r2SCAN run on VRu8 (space group I4/mmm) finished: length of lattice vector a = 8.044 angstrom, c = 3.766 angstrom, density = 11.71 g/cm^3, average distance from each atom to its closest neighbor = 2.661 angstrom, mean nearest-neighbour (NN) distance of ruthenium for a coordination number of 12 = 2.674 angstrom